According to r2SCAN meta-GGA, MnIn2SnO6 in R3 has an electronic density of states near the Fermi level (within about 0.2 eV) of 0.124 states/eV per atom, a spin polarization P close to the Fermi level of 99.72 % and a highest spin magnetic moment among all atomic sites of 4.527 μB.

At the PBEsol+U level, CsRb2MnO4 in No. 82 shows a highest spin magnetic moment among all atomic sites of 1.879 μB.